Computed values

RPBE//r²SCAN+rVV10 gives the reaction Sc* + 3 F* + 2 CO(g) → Sc vacancy + ScF3(CO)2(g) at a top Sc atom (originally bonded to 6 F) on hexacoordinate site on the (100) face of ScF$_{3}$ (surface area of 1.62 nm² per cell) (remark: not checked against measurements; includes a rearrangement of the surface; the vacancy's form may be peculiar to r2SCAN+rVV10) an overall reaction energy per atom removed of 3.46 eV.

rev-vdW-DF2//r²SCAN+rVV10 predicts that the reaction Hf* + 4 F* + 2 PMe3(g) → Hf vacancy + HfF4(PMe3)2(g) at a top Hf atom (originally bonded to 6 F) on amorphous HfOF2 (1.39 nm² cell) (remark: not checked against measurements; one site of one small amorphous model) has an overall reaction energy per atom removed of 0.75 eV.

HSE06-D3(BJ)//r²SCAN+rVV10 predicts that the reaction Sn* + 4 F* + C2H6(g) → Sn vacancy + SnF3(C2H5)(g) + HF(g) at a top Sn atom (originally bonded to 6 F) on (001) facet of SnF$_{4}$ (surface area of 1.65 nm² per cell) (remark: r2SCAN+rVV10 missed its lab check on which materials etch) has an overall reaction energy per atom removed of 4.20 eV.

rev-vdW-DF2//r²SCAN+rVV10 gives the reaction Zr* + 4 F* + SiH4(g) → Zr vacancy + ZrHF3(g) + SiH3F(g) at a top Zr atom (originally bonded to 6 F) on ZrF$_{4}$ in amorphous form (surface area of 1.39 nm² per cell) (remark: r2SCAN+rVV10 missed its lab check on which materials etch; one site of one small amorphous model) an overall reaction energy per atom removed of 3.49 eV.